Calculated properties

PBEsol gives tetragonal Mn₆ZnSnC₂ (space group #123) (+1.2% uniaxial strain along [100]) a density of electronic states g(E) within roughly 0.2 eV on either side of the Fermi level of 0.801 states/eV per atom, a spin polarization P close to the Fermi level of -36.89 %, a maximum spin magnetic moment on a single atom of 1.660 μB, an E(ε) − E(0) of 1.931 meV per atom and an axial stress under uniaxial loading (tensile positive) of 4.483 GPa.